Calculated properties

Formula & Space group & Theory & Formation energy [eV/atom] \\
\hline
WMo2Se2S16 & P312 & HSE06+D3 & -0.35 \\
ZrTi2O6 & Pnma & DFT-HSE06 & -3.32 \\
ZrBaSe3 & Pnma & vdW-DF3-opt2 & -1.73 \\
Sn7Cs24Sb2Te23 & P1 & HSEsol & -0.94 \\
ZrZnK2Se4 & Pmn2_1 & r²SCAN+rVV10 & -1.37 \\
Hf15AcLaSr15O48 & P1 & r²SCAN0 & -3.66 \\
Ag2Ba5As2S & C2/m & r²SCAN+rVV10 & -1.09 \\
Ru3Sn11Co5Te13 & P-1 & DFT-r2SCAN & -0.23 \\
In13GdSe21 & P3 & r²SCAN+rVV10 & -0.77 \\
TcZn3Mg12Te16 & I-43m & DFT-r2SCAN & -0.84 \\
Ga3Ni3Ge2 & R3m & DFT-r2SCAN & -0.29 \\
InCu16La7O32 & P2 & DFT-HSE06 & -1.57 \\
Ti5Sc2Mg2O2N7 & I4/mmm & r²SCAN+rVV10 & -2.28 \\
ScCrO3 & R3c & DFT-HSE06 & -3.01 \\
GaLuBa2Se5 & Cmc2_1 & DFT-HSE06 & -1.84 \\
ordered SrGa0.5Al0.5 & R3m & r²SCAN+rVV10 & -0.37 \\